DFT results

NiSi (Pnma), randomly distributed substitutional Al on Si sites, concentration 24% on the silicon sublattice, 12.0 per 100 sites overall / GGA-PBEsol (remark: a cell changed shape, which a film might not allow) / typical distance from Al to the nearest Al 3.08 Å / typical distance from Al to the nearest Si 2.66 Å / typical distance from Al to the nearest Ni 2.36 Å / typical distance from Si to the nearest Si 2.63 Å / typical distance from Si to the nearest Ni 2.26 Å / typical distance from Ni to the nearest Ni 2.62 Å
CoSi2 (Fm-3m), randomly placed Al atoms on Si sites, 2.9 per 100 lattice sites, or 4% of the Si sites / GGA-PBEsol / typical distance from Al to the nearest Al 4.14 Å / typical distance from Al to the nearest Co 2.37 Å / typical distance from Al to the nearest Si 2.65 Å / typical distance from Co to the nearest Co 3.72 Å / typical distance from Co to the nearest Si 2.30 Å / typical distance from Si to the nearest Si 2.65 Å